Relaxed structures from a DFT study of these cases:
- a regular Si-Si bond with added Cl near the interface of Si4O5N2 on Si(001)
- a regular Si-Si bond near the interface of Si4O5N2 on Si(001)

They can include metastable forms and reference structures, such as a clean host or a free molecule. Learned potentials proposed many of the starting structures, and made any amorphous part.

A periodic cell (ClH6N22O54Si154, charge +1), relaxed in r2SCAN:
237
Lattice="11.5491 0 0 0 11.5491 0 -0.5436 -0.5228 28.8671" pbc="T T T"
O 10.906 7.294 0.166
O 3.299 11.325 0.322
O 0.389 11.351 0.3
Si 10.294 11.419 0.492
Si 9.293 3.845 0.57
O 5.147 6.022 0.593
Si 4.57 7.534 0.649
Si 4.942 11.25 0.616
Si 2.197 3.556 0.651
Si 5.197 3.28 0.822
Si 9.459 7.447 0.999
Si 2.268 7.587 1.005
Si 1.841 11.351 1.115
Si 9.553 1.788 1.808
O 5.538 8.068 1.848
Si 5.465 5.232 2.036
Si 1.786 5.525 2.016
Si 9.541 9.579 1.954
Si 5.479 1.453 2.133
Si 1.83 1.826 2.23
Si 9.367 5.517 2.229
Si 5.524 9.663 2.283
Si 1.81 9.419 2.372
Si 7.575 1.718 3.259
Si 11.344 1.857 3.406
Si 7.379 5.604 3.417
Si 11.395 5.558 3.42
Si 7.607 9.652 3.385
Si 3.637 5.558 3.502
Si 11.329 9.454 3.505
Si 3.689 1.721 3.626
Si 3.676 9.567 3.736
Si 7.485 3.647 4.731
Si 7.486 7.609 4.699
Si 7.572 -0.068 4.815
Si 11.345 7.497 4.804
Si 11.351 11.446 4.777
Si 3.685 3.682 4.913
Si 11.366 3.701 4.854
Si 3.686 7.511 4.868
Si 3.627 11.447 5.053
Si 9.396 7.53 6.127
Si 9.466 -0.109 6.188
Si 1.73 3.68 6.234
Si 5.631 3.671 6.211
Si 9.403 3.699 6.157
Si 1.722 7.534 6.18
Si 5.628 7.556 6.177
Si 5.645 11.426 6.217
Si 1.649 -0.113 6.254
Si 5.635 5.627 7.544
Si 9.407 5.628 7.532
Si 1.696 9.473 7.531
Si 5.603 9.48 7.543
Si 9.432 9.473 7.501
Si 1.704 1.78 7.619
Si 5.61 1.767 7.59
Si 9.441 1.791 7.566
Si 1.733 5.628 7.571
Si 3.663 1.756 8.919
Si 7.523 1.763 8.936
Si 3.686 5.634 8.909
Si 7.521 5.63 8.939
Si 11.341 5.631 8.917
Si 3.636 9.499 8.863
Si 7.525 9.491 8.898
Si 11.34 9.481 8.9
Si 11.339 1.78 8.969
Si 3.646 7.6 10.243
Si -0.187 -0.176 10.313
Si 3.647 -0.168 10.276
Si 7.508 -0.16 10.307
Si -0.19 3.708 10.299
Si 3.669 3.683 10.256
Si 7.507 3.685 10.269
Si -0.178 7.58 10.269
Si 7.515 7.584 10.266
Si 1.756 3.658 11.636
Si 5.584 3.685 11.622
Si 9.411 3.651 11.624
Si 9.443 7.606 11.616
Si 5.569 7.664 11.598
Si 1.754 -0.18 11.681
Si 5.553 -0.146 11.652
Si 9.43 -0.144 11.677
Si 1.741 7.555 11.658
Si 9.475 5.63 12.847
Si 5.499 5.699 12.831
Si 1.733 1.745 13.044
Si 5.551 1.765 13.018
Si 1.753 5.585 12.967
Si 9.432 1.764 13.06
Si 1.806 9.455 13.082
Si 5.601 9.531 13.089
Si 9.463 9.483 13.06
Si 7.459 5.791 14.048
Si -0.225 5.444 14.253
Si 3.688 5.644 14.33
Si -0.187 1.706 14.431
Si 3.652 1.79 14.423
Si 7.47 1.751 14.384
Si -0.155 9.437 14.404
Si 3.722 9.47 14.538
Si 7.534 9.706 14.501
Si 7.342 3.885 15.311
Si -0.122 7.379 15.508
Si 7.705 7.623 15.459
Si -0.17 -0.225 15.817
Si 3.739 -0.099 15.832
Si -0.259 3.61 15.818
Si 3.586 3.757 15.758
Si 3.724 7.465 15.855
Si 7.64 0.022 16.073
Si 9.101 3.86 16.749
Si 5.608 4.327 16.821
Si 9.507 7.083 16.809
Si 1.66 6.875 16.95
Si 1.756 0.172 17.048
H 1.74 1.669 17.031
Si 1.679 4.358 17.076
Si 5.593 -0.053 17.318
N 9.335 5.431 17.414
Si 9.713 -0.027 17.492
Si 5.228 6.503 17.498
O 8.364 2.727 17.757
O 1.369 7.868 18.228
O 5.365 10.099 18.204
O 6.575 7.02 18.288
N 5.696 1.312 18.441
O 6.11 3.871 18.35
N 9.805 7.639 18.424
O 10.28 1.119 18.547
O 1.887 3.646 18.539
O 9.499 10.234 18.454
Si 6.978 2.532 18.611
Si 9.751 6.001 18.956
Cl 3.951 5.907 19.06
Si 1.858 -0.042 19.391
Si 9.417 8.949 19.434
O 11.181 5.447 19.458
N 3.58 -0.074 19.614
O 3.398 8.733 19.565
Si 4.437 9.97 19.56
Si 1.804 8.395 19.696
Si 4.567 1.342 19.799
Si 7.213 7.068 19.818
N 1.061 1.477 19.995
Si 1.927 3.037 20.046
N 7.828 8.671 20.013
Si 10.884 1.324 20.064
O 7.493 2.261 20.104
N 8.525 5.917 20.113
N 1.183 10.009 20.067
N 3.502 2.54 20.567
O 1.35 7.131 20.692
O 7.582 -0.318 20.831
Si 0.468 5.713 20.835
H 6.118 6.819 20.755
O 10.389 9.028 20.774
O 5.428 9.709 20.808
O 10.59 -0.004 20.929
O 10.174 2.515 20.908
O 1.356 4.31 20.983
Si 7.03 9.733 21.08
Si -0.098 10.207 21.203
N 5.401 1.191 21.344
Si 7.084 1.17 21.256
Si 9.022 5.644 21.735
N 10.757 5.871 22.032
H 2.941 0.528 22.086
Si 3.906 1.63 22.08
O 8.626 4.154 22.218
Si 9.273 2.678 22.276
O 8.025 1.648 22.477
O 8.072 6.69 22.524
O 7.318 9.258 22.61
O 0.544 10.386 22.686
Si 7.22 7.802 23.319
O 5.631 7.422 23.357
O 10.2 2.466 23.57
O 3.963 2.061 23.651
Si 10.963 6.163 23.725
H 1.216 4.684 23.766
O 10.808 7.747 24.078
Si 1.013 10.903 24.179
H 7.075 4.366 24.34
N 0.86 5.457 24.314
O 3.222 8.094 24.334
O 2.522 -0.056 24.366
O 9.635 5.537 24.442
O 0.062 0.568 24.646
Si 4.701 7.51 24.683
Si 3.588 1.049 24.917
N 7.831 7.74 24.916
Si 10.49 1.68 24.951
N 0.879 9.494 25.136
N 7.106 4.947 25.167
Si 8.381 6.079 25.318
Si 10.907 8.762 25.349
O 4.919 0.278 25.421
O 4.596 6.026 25.369
O 9.787 9.92 25.425
Si 2.196 8.507 25.544
O 9.204 0.929 25.591
N 5.377 8.617 25.816
O 10.988 2.798 25.991
Si 1.348 5.553 25.97
Si 7.059 8.831 26.029
N 7.271 10.554 26.018
O 3.028 1.956 26.133
Si 5.728 5.144 26.163
O 1.805 7.082 26.215
Si 8.897 11.023 26.233
O 2.476 4.475 26.402
Si 5.934 -0.079 26.653
O 10.875 7.923 26.727
O 2.961 9.38 26.657
N 5.095 3.672 26.794
N 8.869 6.153 26.942
Si 3.401 3.29 27.014
N 0.005 5.263 27.017
Si 4.457 9.1 27.17
O 6.494 1.298 27.305
Si -0.397 3.626 27.359
O 6.289 6.035 27.412
Si 10.456 6.517 27.428
O 7.456 8.382 27.547
O 9.223 11.021 27.828
Si 6.081 2.754 27.924
Si 7.621 6.795 27.941
N 5.1 10.539 27.88
O 0.723 2.832 28.2
O 4.382 7.89 28.223
O 9.898 3.611 28.346
O 7.434 3.451 28.471
H 1.201 7.312 28.52
N 3.191 2.985 28.731

A periodic cell (ClH6N22O54Si154, charge +1), relaxed in r2SCAN:
237
Lattice="11.5491 0 0 0 11.5491 0 -0.5436 -0.5228 28.8671" pbc="T T T"
O 10.913 7.295 0.169
O 0.399 11.35 0.297
O 3.31 11.326 0.325
Si 10.305 11.419 0.494
Si 2.199 3.556 0.646
Si 9.299 3.847 0.569
O 5.155 6.025 0.587
Si 4.577 7.536 0.648
Si 4.952 11.255 0.619
Si 5.201 3.283 0.818
Si 9.468 7.449 1.004
Si 2.276 7.586 1.006
Si 1.85 11.351 1.114
Si 9.565 1.789 1.806
O 5.557 8.07 1.838
Si 5.476 5.235 2.03
Si 1.794 5.525 2.014
Si 9.555 9.581 1.956
Si 5.493 1.458 2.129
Si 1.84 1.826 2.226
Si 9.378 5.517 2.229
Si 5.54 9.663 2.278
Si 1.821 9.419 2.37
Si 7.589 1.719 3.256
Si 11.357 1.858 3.405
Si 7.39 5.603 3.414
Si 11.406 5.558 3.42
Si 7.621 9.652 3.382
Si 3.652 5.557 3.494
Si 11.343 9.453 3.506
Si 3.703 1.723 3.619
Si 3.693 9.565 3.729
Si 7.5 3.647 4.726
Si 7.502 7.61 4.697
Si 7.588 -0.068 4.81
Si 11.36 7.497 4.805
Si 11.368 11.445 4.775
Si 3.704 3.684 4.903
Si 11.383 3.702 4.851
Si 3.703 7.511 4.861
Si 3.647 11.446 5.04
Si 9.411 7.53 6.128
Si 9.482 -0.109 6.183
Si 1.753 3.68 6.224
Si 5.647 3.667 6.204
Si 9.419 3.698 6.152
Si 1.743 7.53 6.175
Si 5.644 7.551 6.172
Si 1.676 11.432 6.242
Si 5.663 11.424 6.21
Si 5.65 5.622 7.538
Si 9.423 5.627 7.53
Si 1.723 9.471 7.52
Si 5.618 9.478 7.537
Si 9.451 9.477 7.502
Si 1.734 1.779 7.598
Si 5.629 1.764 7.582
Si 9.46 1.791 7.558
Si 1.752 5.624 7.565
Si 3.686 1.746 8.912
Si 7.542 1.757 8.93
Si 11.375 1.774 8.939
Si 3.704 5.628 8.906
Si 7.535 5.628 8.935
Si 11.361 5.629 8.91
Si 3.659 9.489 8.864
Si 7.539 9.485 8.894
Si 11.373 9.481 8.884
Si 3.694 3.672 10.249
Si 3.672 7.587 10.248
Si -0.153 -0.165 10.289
Si 3.671 -0.173 10.274
Si 7.516 -0.16 10.303
Si -0.162 3.69 10.271
Si 7.518 3.682 10.262
Si -0.154 7.587 10.252
Si 7.53 7.579 10.265
Si 9.468 -0.191 11.635
Si 9.448 3.636 11.588
Si 1.777 3.651 11.621
Si 5.601 3.688 11.63
Si 1.76 7.554 11.648
Si 9.477 7.619 11.592
Si 5.594 7.662 11.611
Si 1.779 -0.186 11.679
Si 5.568 -0.15 11.665
Si 9.485 5.621 12.784
Si 1.783 5.574 12.949
Si 5.535 5.695 12.852
Si 1.761 1.749 13.042
Si 9.399 1.731 12.989
Si 5.54 1.774 13.031
Si 1.814 9.45 13.08
Si 5.628 9.535 13.107
Si 9.465 9.487 13.064
Si 7.55 5.792 14.013
Si -0.196 5.431 14.218
Si 3.7 5.695 14.335
Si -0.207 1.558 14.355
Si 7.483 1.691 14.373
Si -0.143 9.369 14.399
Si 3.654 1.824 14.484
Si 3.725 9.483 14.52
Si 7.575 9.636 14.5
Si 7.397 3.849 15.203
Si 11.001 3.492 15.537
Si -0.126 7.315 15.554
Si 7.562 7.56 15.561
Si 3.714 -0.095 15.847
Si 3.712 3.848 15.793
Si -0.191 11.245 15.828
Si 3.762 7.517 15.878
Si 7.619 -0.026 16.071
Si 9.052 3.842 16.786
Si 5.762 4.483 16.76
Si 9.48 7.066 16.788
Si 5.829 6.832 16.927
H 1.646 1.686 16.993
Si 1.703 6.989 16.968
Si 1.721 0.19 17.051
Si 5.567 -0.041 17.326
N 9.287 5.4 17.427
Si 9.675 -0.057 17.494
Si 2.444 4.764 17.619
O 8.319 2.697 17.744
O 1.341 7.988 18.221
O 5.358 10.117 18.229
O 6.147 3.96 18.294
N 5.637 1.358 18.428
O 6.405 7.018 18.449
N 9.751 7.62 18.42
O 10.244 1.098 18.542
O 1.776 3.578 18.525
O 9.464 10.215 18.467
Si 6.919 2.569 18.6
Cl 3.749 5.607 19.043
Si 9.697 5.995 18.967
Si 1.829 -0.045 19.401
Si 9.383 8.925 19.441
O 11.136 5.451 19.463
N 3.552 -0.089 19.617
O 3.399 8.699 19.599
Si 4.422 9.956 19.578
Si 1.79 8.413 19.716
Si 4.524 1.337 19.799
Si 7.152 7.065 19.889
N 1.015 1.46 20.014
N 7.803 8.666 20.048
Si 10.837 1.305 20.064
O 7.427 2.302 20.097
Si 1.868 3.011 20.072
N 8.483 5.914 20.137
N 1.173 10.018 20.098
N 3.452 2.525 20.574
O 1.322 7.127 20.673
O 7.552 -0.298 20.818
Si 0.432 5.714 20.832
O 10.379 9.01 20.77
O 5.41 9.719 20.832
O 10.545 -0.021 20.932
O 10.125 2.502 20.898
H 6.109 6.819 20.885
O 1.305 4.299 20.985
Si 7.015 9.749 21.096
Si 7.047 1.189 21.244
Si -0.128 10.201 21.214
N 5.365 1.192 21.339
Si 9.006 5.65 21.751
N 10.74 5.877 22.04
H 2.917 0.512 22.095
Si 3.875 1.62 22.085
O 8.614 4.16 22.24
Si 9.244 2.678 22.278
O 7.984 1.663 22.468
O 8.081 6.708 22.551
O 7.314 9.285 22.63
O 0.509 10.392 22.699
Si 7.222 7.825 23.334
O 5.635 7.437 23.368
O 10.181 2.447 23.562
O 3.943 2.058 23.651
Si 10.958 6.17 23.731
H 1.218 4.698 23.761
O 10.803 7.754 24.08
Si 1.002 10.906 24.186
H 7.074 4.381 24.341
N 0.859 5.466 24.314
O 3.223 8.104 24.339
O 2.514 -0.059 24.371
O 9.637 5.543 24.456
O 0.062 0.576 24.66
Si 4.701 7.521 24.689
Si 3.579 1.047 24.921
N 7.833 7.752 24.93
Si 10.482 1.684 24.953
N 0.876 9.497 25.14
N 7.106 4.957 25.17
Si 8.38 6.089 25.326
O 4.915 0.28 25.42
O 4.595 6.035 25.373
Si 10.903 8.766 25.352
O 9.787 9.928 25.428
Si 2.195 8.513 25.548
O 9.2 0.936 25.6
N 5.376 8.626 25.823
O 10.982 2.813 25.981
Si 1.35 5.558 25.969
Si 7.057 8.838 26.042
N 7.271 10.559 26.024
O 3.027 1.958 26.138
Si 5.728 5.152 26.165
O 1.807 7.087 26.217
Si 8.897 11.027 26.239
O 2.477 4.478 26.398
Si 5.933 -0.072 26.652
O 10.874 7.927 26.729
O 2.958 9.39 26.66
N 5.096 3.679 26.792
Si 3.403 3.294 27.013
N 0.007 5.269 27.016
N 8.869 6.159 26.95
Si 4.454 9.11 27.173
O 6.495 1.306 27.298
Si -0.395 3.631 27.355
O 6.29 6.042 27.416
Si 10.458 6.52 27.431
O 7.452 8.388 27.56
O 9.227 11.021 27.832
Si 6.084 2.76 27.92
N 5.102 10.547 27.88
Si 7.622 6.8 27.95
O 0.727 2.834 28.192
O 4.378 7.898 28.223
O 9.901 3.613 28.342
O 7.437 3.453 28.472
H 1.209 7.311 28.52
N 3.194 2.989 28.73

A periodic cell (ClH6N22O54Si154, charge -1), relaxed in r2SCAN:
237
Lattice="11.5491 0 0 0 11.5491 0 -0.5436 -0.5228 28.8671" pbc="T T T"
O 10.919 7.292 0.163
O 0.402 11.35 0.298
O 3.31 11.324 0.321
Si 10.306 11.416 0.499
Si 2.207 3.556 0.649
Si 9.307 3.842 0.571
O 5.153 6.023 0.59
Si 4.578 7.535 0.649
Si 4.954 11.252 0.62
Si 5.207 3.282 0.822
Si 9.474 7.446 1.002
Si 2.278 7.587 1.012
Si 1.852 11.35 1.119
Si 9.567 1.787 1.811
O 5.561 8.071 1.834
Si 5.476 5.234 2.035
Si 1.799 5.523 2.018
Si 9.558 9.577 1.961
Si 5.493 1.455 2.132
Si 1.844 1.827 2.229
Si 9.381 5.515 2.229
Si 5.54 9.662 2.283
Si 1.824 9.421 2.377
Si 7.589 1.718 3.263
Si 11.359 1.856 3.411
Si 7.393 5.603 3.418
Si 11.408 5.556 3.426
Si 7.621 9.65 3.39
Si 3.653 5.557 3.504
Si 11.344 9.453 3.513
Si 3.703 1.722 3.628
Si 3.694 9.564 3.737
Si 7.499 3.647 4.735
Si 7.501 7.607 4.707
Si 7.586 -0.069 4.819
Si 11.359 7.495 4.812
Si 11.367 11.445 4.784
Si 3.702 3.683 4.914
Si 11.382 3.7 4.859
Si 3.702 7.511 4.873
Si 3.645 11.445 5.05
Si 9.411 7.529 6.138
Si 9.48 -0.109 6.194
Si 1.749 3.68 6.237
Si 5.646 3.67 6.217
Si 9.417 3.698 6.164
Si 1.739 7.531 6.188
Si 5.642 7.553 6.186
Si 5.661 11.425 6.223
Si 1.671 11.432 6.254
Si 9.421 5.626 7.544
Si 1.712 9.472 7.537
Si 9.447 9.476 7.513
Si 1.726 1.779 7.614
Si 5.628 1.765 7.597
Si 9.456 1.791 7.572
Si 1.748 5.625 7.58
Si 5.651 5.624 7.556
Si 5.619 9.48 7.553
Si 3.681 1.752 8.925
Si 7.539 1.759 8.947
Si 3.7 5.631 8.921
Si 11.357 5.629 8.929
Si 3.651 9.494 8.874
Si 7.538 9.487 8.912
Si 11.361 9.482 8.907
Si 11.366 1.779 8.96
Si 7.535 5.627 8.954
Si -0.173 -0.161 10.313
Si 3.661 -0.169 10.289
Si 7.524 -0.162 10.322
Si -0.172 3.693 10.298
Si 3.686 3.675 10.268
Si 7.524 3.68 10.284
Si -0.171 7.584 10.278
Si 3.662 7.595 10.259
Si 7.531 7.581 10.285
Si 9.442 3.647 11.625
Si 1.771 3.66 11.644
Si 5.599 3.683 11.638
Si 9.463 7.606 11.632
Si 5.583 7.654 11.618
Si 1.764 -0.171 11.691
Si 5.567 -0.16 11.669
Si 9.457 -0.157 11.682
Si 1.75 7.558 11.662
Si 9.481 5.618 12.85
Si 5.533 5.689 12.861
Si 5.564 1.758 13.03
Si 1.755 5.587 12.974
Si 1.751 1.753 13.067
Si 9.446 1.756 13.056
Si 1.798 9.464 13.086
Si 5.617 9.522 13.115
Si 9.453 9.495 13.078
Si 7.515 5.772 14.05
Si -0.215 5.46 14.259
Si 3.69 5.665 14.327
Si -0.184 1.708 14.442
Si 7.488 1.735 14.389
Si -0.156 9.406 14.412
Si 3.675 1.82 14.457
Si 3.711 9.448 14.527
Si 7.561 9.612 14.517
Si 7.314 3.864 15.308
Si -0.102 7.368 15.572
Si 7.503 7.54 15.598
Si -0.174 -0.241 15.812
Si 3.739 -0.11 15.822
Si -0.255 3.621 15.818
Si 3.609 3.808 15.787
Si 3.718 7.471 15.88
Si 7.633 -0.017 16.053
Si 9.085 3.861 16.73
Si 5.611 4.46 16.841
Si 9.476 7.091 16.763
Si 1.754 0.153 17.044
H 1.738 1.648 17.033
Si 5.741 6.793 16.972
Si 1.716 6.854 17
Si 1.682 4.384 17.086
Si 5.594 -0.037 17.312
N 9.303 5.428 17.406
Si 9.694 -0.039 17.485
O 8.353 2.733 17.761
O 1.338 7.891 18.236
O 5.386 10.127 18.229
N 5.672 1.356 18.422
O 6.118 3.953 18.353
O 6.458 7.037 18.431
N 9.756 7.642 18.409
O 10.269 1.105 18.549
O 1.75 3.558 18.508
O 9.468 10.242 18.476
Si 6.95 2.589 18.592
Cl 3.686 5.809 18.807
Si 9.712 6.014 18.937
Si 1.852 -0.053 19.39
Si 9.391 8.937 19.43
O 11.148 5.47 19.456
N 3.576 -0.074 19.616
O 3.41 8.73 19.585
Si 4.441 9.97 19.566
Si 1.819 8.377 19.695
Si 4.549 1.354 19.776
Si 7.165 7.068 19.874
N 1.048 1.452 20.019
Si 1.895 3.032 20.026
Si 10.874 1.303 20.061
O 7.457 2.296 20.095
N 8.507 5.926 20.128
N 7.817 8.671 20.056
N 1.191 10 20.079
N 3.474 2.541 20.554
O 1.335 7.139 20.714
O 7.569 -0.298 20.843
Si 0.464 5.717 20.81
O 10.384 9.014 20.768
O 5.42 9.729 20.834
O 10.578 -0.019 20.939
O 10.157 2.497 20.907
H 6.136 6.822 20.887
O 1.325 4.3 20.973
Si 7.023 9.749 21.092
Si 7.06 1.196 21.236
Si -0.103 10.191 21.188
N 5.38 1.204 21.333
Si 9.03 5.649 21.726
N 10.762 5.868 22.033
H 2.921 0.532 22.086
Si 3.883 1.637 22.055
O 8.638 4.163 22.236
Si 9.26 2.677 22.266
O 7.995 1.67 22.47
O 8.11 6.691 22.568
O 7.313 9.277 22.634
O 0.529 10.373 22.689
Si 7.237 7.812 23.319
O 5.649 7.416 23.372
O 3.951 2.061 23.638
O 10.183 2.447 23.567
H 1.335 4.808 23.703
Si 10.97 6.162 23.714
O 10.804 7.748 24.074
Si 1.012 10.895 24.166
H 7.079 4.391 24.329
N 0.869 5.464 24.316
O 3.232 8.089 24.341
O 2.522 -0.063 24.369
O 9.665 5.536 24.475
O 0.066 0.56 24.651
Si 4.713 7.511 24.686
Si 3.59 1.05 24.9
Si 10.492 1.674 24.944
N 7.841 7.747 24.926
N 0.886 9.489 25.135
N 7.12 4.951 25.17
Si 8.395 6.087 25.318
Si 10.912 8.758 25.342
O 4.923 0.28 25.414
O 4.606 6.027 25.378
O 9.795 9.918 25.433
Si 2.203 8.504 25.546
O 9.211 0.927 25.603
N 5.383 8.62 25.821
O 10.995 2.792 25.987
Si 1.358 5.553 25.966
Si 7.065 8.832 26.033
N 7.277 10.555 26.023
O 3.041 1.956 26.127
Si 5.743 5.146 26.165
O 1.823 7.081 26.228
Si 8.905 11.02 26.24
O 2.487 4.476 26.401
Si 5.936 -0.077 26.646
O 10.886 7.919 26.723
O 2.966 9.385 26.656
N 5.107 3.673 26.792
N 8.875 6.156 26.947
Si 3.412 3.288 27.01
N 0.013 5.262 27.009
Si 4.461 9.104 27.171
O 6.497 1.299 27.299
Si -0.387 3.623 27.351
O 6.299 6.033 27.42
Si 10.464 6.515 27.425
O 7.457 8.384 27.554
O 9.23 11.014 27.834
Si 6.09 2.754 27.924
Si 7.631 6.798 27.948
N 5.105 10.543 27.877
O 0.736 2.833 28.193
O 4.382 7.89 28.219
O 9.909 3.609 28.341
O 7.448 3.444 28.467
H 1.213 7.311 28.526
N 3.202 2.984 28.726

A periodic cell (ClH6N22O54Si154, charge +1), relaxed in HSE06:
237
Lattice="11.5491 0 0 0 11.5491 0 -0.5436 -0.5228 28.8671" pbc="T T T"
O 10.915 7.281 0.156
O 0.395 11.348 0.324
O 3.304 11.317 0.343
Si 10.303 11.412 0.516
Si 9.299 3.831 0.582
O 5.162 6.027 0.614
Si 4.943 11.242 0.638
Si 2.202 3.563 0.663
Si 4.576 7.531 0.679
Si 5.193 3.292 0.833
Si 9.475 7.437 0.995
Si 2.275 7.582 1.034
Si 1.847 11.348 1.133
Si 9.566 1.782 1.825
O 5.546 8.068 1.871
Si 1.796 5.521 2.034
Si 9.556 9.569 1.963
Si 5.484 1.457 2.135
Si 5.473 5.237 2.053
Si 1.845 1.827 2.238
Si 9.377 5.512 2.231
Si 5.531 9.66 2.304
Si 1.819 9.42 2.39
Si 7.584 1.717 3.263
Si 11.359 1.857 3.415
Si 7.393 5.604 3.424
Si 11.404 5.555 3.425
Si 7.62 9.649 3.391
Si 3.648 5.56 3.512
Si 11.337 9.45 3.518
Si 3.702 1.722 3.636
Si 3.686 9.566 3.752
Si 7.499 3.646 4.731
Si 7.5 7.609 4.703
Si 7.585 -0.068 4.817
Si 11.358 7.491 4.807
Si 11.364 11.446 4.782
Si 3.701 3.686 4.915
Si 11.382 3.704 4.856
Si 3.697 7.51 4.876
Si 3.643 11.449 5.06
Si 9.41 7.526 6.126
Si 9.478 -0.106 6.189
Si 1.747 3.685 6.231
Si 5.646 3.674 6.209
Si 9.417 3.703 6.152
Si 1.734 7.529 6.182
Si 5.641 7.552 6.178
Si 5.664 11.424 6.221
Si 1.665 11.435 6.253
Si 5.65 5.626 7.546
Si 9.421 5.628 7.532
Si 1.709 9.47 7.525
Si 5.621 9.474 7.543
Si 9.45 9.469 7.493
Si 1.723 1.785 7.604
Si 5.629 1.772 7.584
Si 9.458 1.802 7.555
Si 1.746 5.627 7.573
Si 3.681 1.759 8.905
Si 7.544 1.779 8.924
Si 11.363 1.787 8.945
Si 3.7 5.634 8.907
Si 7.537 5.631 8.938
Si 11.354 5.634 8.917
Si 3.65 9.492 8.855
Si 7.547 9.47 8.889
Si 11.357 9.482 8.889
Si 3.688 3.68 10.25
Si 3.663 7.597 10.243
Si -0.178 -0.159 10.283
Si 3.663 -0.166 10.253
Si 7.543 -0.159 10.254
Si -0.177 3.701 10.284
Si 7.526 3.695 10.274
Si -0.176 7.588 10.263
Si 7.535 7.571 10.28
Si 1.761 -0.166 11.648
Si 5.6 -0.157 11.582
Si 9.445 -0.155 11.638
Si 1.771 3.663 11.619
Si 5.598 3.697 11.622
Si 9.443 3.655 11.617
Si 1.747 7.566 11.64
Si 9.469 7.599 11.63
Si 5.581 7.656 11.605
Si 5.606 1.733 12.95
Si 1.757 5.591 12.947
Si 9.499 5.613 12.866
Si 5.52 5.698 12.866
Si 9.422 1.746 13.017
Si 1.746 1.752 13.026
Si 1.804 9.479 13.047
Si 9.427 9.511 13.042
Si 5.658 9.562 13.046
Si 7.515 5.784 14.035
Si 3.719 1.772 14.336
Si -0.174 5.434 14.28
Si 3.654 5.692 14.335
Si -0.172 9.447 14.344
Si -0.207 1.671 14.382
Si 7.478 1.717 14.37
Si 3.76 9.542 14.426
Si 7.554 9.645 14.508
Si 7.317 3.859 15.259
Si -0.196 7.407 15.494
Si 7.512 7.559 15.573
Si 3.705 3.719 15.657
Si -0.213 -0.242 15.802
Si 3.743 -0.072 15.801
Si 11.208 3.544 15.795
Si 3.814 7.613 15.777
Si 7.608 -0.003 16.069
H 1.657 1.687 16.786
Si 9.017 3.855 16.754
Si 5.633 4.451 16.798
Si 9.445 7.091 16.785
Si 1.713 7.524 16.795
Si 1.761 3.443 16.949
Si 1.73 0.128 17.023
Si 5.777 6.815 16.952
Si 5.559 -0.019 17.334
N 9.24 5.43 17.394
Si 9.668 -0.039 17.498
O 8.276 2.75 17.78
Cl 2.119 5.721 17.819
O 1.331 8.455 18.075
O 5.316 10.13 18.21
O 6.031 3.955 18.338
N 9.744 7.62 18.421
O 9.467 10.216 18.45
N 5.622 1.356 18.458
O 2.105 3.219 18.515
O 6.272 6.991 18.503
O 10.25 1.1 18.565
Si 6.88 2.598 18.624
Si 9.632 5.99 18.943
Si 1.821 -0.002 19.436
O 11.036 5.376 19.442
Si 9.373 8.933 19.432
N 3.538 -0.082 19.625
O 3.374 8.701 19.596
Si 4.403 9.96 19.568
Si 1.749 8.521 19.652
Si 4.533 1.324 19.844
Si 7.108 7.076 19.901
N 7.786 8.672 20.022
Si 10.817 1.304 20.096
N 0.996 1.449 20.079
O 7.392 2.318 20.118
Si 1.922 2.952 20.107
N 8.436 5.921 20.129
N 1.159 10.086 20.137
O 1.254 7.152 20.456
N 3.47 2.488 20.677
Si 0.404 5.721 20.733
O 7.559 -0.299 20.822
O 1.341 4.336 20.83
O 10.373 9.033 20.754
O 5.404 9.721 20.807
O 10.122 2.508 20.923
H 6.095 6.864 20.936
O 10.506 -0.009 20.968
Si 7.005 9.752 21.083
Si -0.154 10.225 21.24
Si 7.053 1.185 21.253
N 5.379 1.145 21.369
Si 9.006 5.663 21.734
N 10.76 5.894 21.999
H 2.972 0.43 22.146
Si 3.903 1.56 22.142
O 8.632 4.175 22.236
Si 9.241 2.687 22.299
O 7.983 1.671 22.474
O 8.089 6.722 22.539
O 7.296 9.277 22.611
O 0.485 10.391 22.721
Si 7.216 7.824 23.327
O 5.632 7.435 23.374
O 10.162 2.444 23.589
O 3.961 2.023 23.694
H 1.229 4.71 23.745
Si 10.966 6.18 23.703
O 10.813 7.76 24.063
Si 0.991 10.899 24.208
H 7.071 4.383 24.329
N 0.853 5.463 24.302
O 2.496 -0.058 24.399
O 9.637 5.561 24.419
O 3.228 8.087 24.352
O 0.046 0.565 24.669
Si 4.707 7.508 24.702
N 7.828 7.751 24.921
Si 3.578 1.022 24.962
Si 10.468 1.668 24.973
N 0.88 9.482 25.149
N 7.113 4.953 25.161
Si 8.384 6.089 25.308
O 4.901 0.237 25.449
O 4.611 6.02 25.373
Si 10.907 8.752 25.352
O 9.788 9.908 25.452
O 9.193 0.911 25.615
Si 2.199 8.494 25.559
N 5.376 8.608 25.841
O 10.974 2.784 26.007
Si 1.345 5.54 25.962
Si 7.055 8.824 26.049
N 7.269 10.544 26.046
O 3.039 1.944 26.169
Si 5.742 5.139 26.167
O 1.806 7.065 26.213
Si 8.896 11.007 26.264
O 2.475 4.459 26.379
Si 5.926 -0.097 26.679
O 10.886 7.899 26.715
O 2.96 9.359 26.676
N 5.102 3.672 26.8
N 8.877 6.149 26.929
Si 3.407 3.295 27.024
N 0.006 5.247 27.008
Si 4.454 9.088 27.195
O 6.467 1.289 27.316
Si -0.398 3.615 27.371
O 6.306 6.021 27.417
Si 10.462 6.501 27.422
O 7.462 8.367 27.556
Si 6.075 2.748 27.936
Si 7.638 6.782 27.94
N 5.099 10.523 27.904
O 9.228 11.008 27.853
O 0.724 2.836 28.217
O 4.38 7.886 28.252
O 9.898 3.608 28.354
O 7.438 3.416 28.487
H 1.216 7.293 28.543
N 3.192 3.007 28.739
